Calculated properties

| Compound | Symmetry | System | Functional | Remark | Result |
|---|---|---|---|---|---|
| V2AuGe | I4/mmm | - | r2SCAN meta-GGA | - | density 10.24 g/cm³; energy above competing phases 99 meV/atom; cohesive energy 4.39 eV/atom; states at Fermi level 0.39 per eV per atom |
| Ni3Sn-type ZrNi3 | - | - | r2SCAN meta-GGA | - | bulk modulus 188 GPa |
| TiMoSi2 | Pbam | - | r2SCAN meta-GGA | - | density 5.54 g/cm³; energy above competing phases 155 meV/atom; cohesive energy 5.40 eV/atom; states at Fermi level 0.48 per eV per atom |
| BaY2TiO6 | R3 | - | r2SCAN meta-GGA | - | energy of formation -3.59 eV per atom |
| LaLuGa2O6 | Ibca | - | r2SCAN meta-GGA | - | energy of formation -2.96 eV per atom |
| HgCdTeSe | R3m | - | r2SCAN+rVV10 | - | shear modulus 13 GPa; Young's modulus 37 GPa |
| Zr3O | P-31m | (2-1-11)-oriented surface | r2SCAN meta-GGA | - | work function 3.57 eV |
| Ge2S4F | C2/c | - | r2SCAN+rVV10 | - | density 2.71 g/cm³; energy above competing phases 44 meV/atom; cohesive energy 3.76 eV/atom |
| ZnAl2SnAs4 | I-42m | - | r2SCAN meta-GGA | - | bulk modulus 69 GPa |
| hexagonal MnPtGa | P63/mmc | - | r2SCAN meta-GGA | - | gain of a spin spiral over the lowest collinear order 0.0 meV per magnetic atom; twist of the spin spiral 0 ° per nm; angle from collinear of the spiral's nearest spins that turn 0.00 ° |
| Ag2ZnSb | P2/m | - | r2SCAN+rVV10 | - | energy above competing phases 34 meV/atom; states at Fermi level 0.25 per eV per atom |
| W3Co2Al | P-1 | - | r2SCAN meta-GGA | the magnetic order is undecided | net moment 0.36 μB per atom |
| Ti3PtP2 | Cmcm | - | r2SCAN+rVV10 | - | energy of formation -1.17 eV per atom |
| CuMnTeO5F | Pna2_1 | - | r2SCAN+U | - | density 5.68 g/cm³; energy above competing phases 8 meV/atom |
| CoHfO3 | Pnma | - | r2SCAN+U | - | density 8.25 g/cm³; energy above competing phases 18 meV/atom |
| LiBiSe2 | R-3m | - | r2SCAN+rVV10 | - | shear modulus 26 GPa; Young's modulus 64 GPa |
| Li2SnS3 | C2/c | - | r2SCANh | - | energy of formation -1.06 eV per atom |
| B20 manganese monosilicide | - | (100)-oriented surface | DFT (PBEsol) | - | surface energy 2.49 J/m² |
| alpha-boron suboxide | - | - | diffusion Monte Carlo on cohesion (with LDA's fixed nodes) | - | cohesive energy by diffusion Monte Carlo 6.33 eV per atom |
| Au2RuTe3 | P1 | - | r2SCAN+rVV10 | - | energy of formation -0.18 eV per atom |
| NbFe2 | I4/mmm | - | r2SCAN+rVV10 | - | largest atomic moment 2.44 μB; magnetisation 1.06 T; size of the spin polarisation at Fermi level 1 %; lead of parallel spins over the best other order 41 meV per magnetic atom |
| MnCoAl | P-3m1 | - | r2SCAN meta-GGA | - | volume 12.4 Å³ per atom |
| Co2FeRuS5 | I-4 | - | r2SCAN+rVV10 | - | volume 15.6 Å³ per atom |
| Co4Ge | I4/m | double counting: fixed, bands: r2scan, kelvin: 600 | r2SCAN+DMFT at 600 K with a fixed double counting, paramagnetic | - | paramagnet's gap by DMFT 0.0 eV; paramagnet's largest lasting local moment along one axis by DMFT 0.73 μB; largest instantaneous local moment along one axis by DMFT 1.54 μB |
| orthorhombic lead(II) oxide | - | - | a photovoltaic cell's simulation (drift-diffusion, with HSE06's gap and AMSET on r2SCAN's bands) | - | cell efficiency under the laser at 450 nm 0.00 % |
| Cs3Ca7Cl2F15 | Cmcm | spin polarisation off | r2SCAN meta-GGA | - | volume 17.5 Å³ per atom |
| Li6Ni2CuN3 | R-3 | - | DFT (PBEsol) | - | volume 10.6 Å³ per atom |
| NaCu2ScF8 | C2/m | - | r2SCAN+U | - | calculated band gap 2.83 eV |
| La2Re3O9 | P-3c1 | (0001)-oriented surface | r2SCAN meta-GGA | may be polar | surface energy 1.32 J/m² |
| Mg3Be4ON4 | R-3m | - | r2SCAN meta-GGA | - | net moment 0.00 μB per atom |
| ScAlP | Cmme | - | r2SCAN+rVV10 | - | volume 17.8 Å³ per atom |
| Sr4Ti3VN8 | P4mm | - | revTPSS | - | net moment 0.00 μB per atom |